DFT results

1. amorphous-phase InGaZnO4, Ga atom (bonded to 5 O at 1.82 to 2.04 Å), defect-free, quenched sample 5: r2SCAN with semicore states (remark: such values missed their lab check; a learned potential made the glass; the sign means little, as η is near 1) ⁷¹Ga C_Q -9.2 MHz